DFT results

crystal	method	remark	thermodynamic threshold (T = 0 K) [eV]
dissociative attachment process e + AlF₂Cl → Cl + AlF₂⁻ in the gas phase	B2GP-PLYP-D3(BJ)//ωB97X-D3(BJ)	not checked against measurements	3.03
gas-phase dissociative electron attachment e⁻ + GeH(NMe2) → GeH⁻ + NMe2	CCSD(T)//ωB97X-D3(BJ)	not checked against measurements	2.25
gas-phase dissociative electron attachment e⁻ + Ti(NMe2)4 → Ti(NMe2)3 + NMe2⁻	r²SCAN-D4//ωB97X-D3(BJ)	not checked against measurements	2.93
dissociative electron capture by SiCl₃(NH₂) in the gas phase giving SiCl₃ + NH₂⁻	B2GP-PLYP-D3(BJ)//ωB97X-D3(BJ)	not checked against measurements	3.97